| crystal | space group | case | method | result |
|---|---|---|---|---|
| Fe3Al | Fm-3m | - | PBEsol, harmonic | minimum PBEsol ω_opt at Γ (< 0 if imaginary) 216 1/cm; ω_max(Γ) (PBEsol, no NAC) 369 1/cm; minimum phonon wavenumber over wave vectors that double the unit cell (DFT-PBEsol, negative when imaginary) 106 1/cm; PBEsol minimum phonon frequency ω_min (negative if imaginary, otherwise set to 0) 0 1/cm; PBEsol highest phonon frequency ω_max 385 1/cm; ⟨ω_ph⟩ from PBEsol 240 1/cm |
| Al2CoMn2B2 | Cmmm | - | PBEsol, harmonic | minimum PBEsol ω_opt at Γ (< 0 if imaginary) 161 1/cm; ω_max(Γ) (PBEsol, no NAC) 918 1/cm; minimum phonon wavenumber over wave vectors that double the unit cell (DFT-PBEsol, negative when imaginary) 93 1/cm; PBEsol minimum phonon frequency ω_min (negative if imaginary, otherwise set to 0) 0 1/cm; PBEsol highest phonon frequency ω_max 948 1/cm; ⟨ω_ph⟩ from PBEsol 386 1/cm |
| Cu4CaAs3 | P4/mmm | element: Ca | PBEsol, harmonic | minimum PBEsol ω_opt at Γ (< 0 if imaginary) -33 1/cm; ω_max(Γ) (PBEsol, no NAC) 222 1/cm; minimum phonon wavenumber over wave vectors that double the unit cell (DFT-PBEsol, negative when imaginary) -44 1/cm; PBEsol minimum phonon frequency ω_min (negative if imaginary, otherwise set to 0) -44 1/cm; PBEsol highest phonon frequency ω_max 243 1/cm |
| CsScMo2O8 (cesium scandium molybdate) | P-3m1 | - | PBEsol, harmonic | minimum PBEsol ω_opt at Γ (< 0 if imaginary) 39 1/cm; ω_max(Γ) (PBEsol, no NAC) 971 1/cm; minimum phonon wavenumber over wave vectors that double the unit cell (DFT-PBEsol, negative when imaginary) 20 1/cm; PBEsol minimum phonon frequency ω_min (negative if imaginary, otherwise set to 0) 0 1/cm; PBEsol highest phonon frequency ω_max 976 1/cm; ⟨ω_ph⟩ from PBEsol 348 1/cm |
| A15 InNb3 | - | - | PBEsol, harmonic | minimum PBEsol ω_opt at Γ (< 0 if imaginary) 72 1/cm; ω_max(Γ) (PBEsol, no NAC) 199 1/cm; minimum phonon wavenumber over wave vectors that double the unit cell (DFT-PBEsol, negative when imaginary) -51 1/cm; PBEsol minimum phonon frequency ω_min (negative if imaginary, otherwise set to 0) -51 1/cm; PBEsol highest phonon frequency ω_max 201 1/cm |